Formula & Space group & Case & Method & Remark & Result \\
\hline
m-ZrO2 & - & Cl-for-O substitution complexed with a La-for-Zr substitution, charge -1, spin 1/2, on the O site with 3 Zr at a mean 2.09 Å, about C1 symmetry, nucleus: Zr with 7 O at 2.05 to 2.28 Å, 5.57 Å from the atom with the most spin & HSE & not checked against measurements & CQ(⁹¹Zr) -25.9 MHz; η 0.40 \\
ordered Hf0.5Zr0.5O2 & Pc, #7 & Sr-for-Hf substitution, polar orthorhombic phase, Hf and Zr in alternate (001) planes, charge -1, spin 1/2, about C1 symmetry, nucleus: Zr with 7 O at 2.03 to 2.29 Å, 4.01 Å from the atom with the most spin & PBEsol on HSE06 geometries & this charge is never the stable one & CQ(⁹¹Zr) 23.5 MHz; net spin within the atom's Voronoi cell 0.010 electrons \\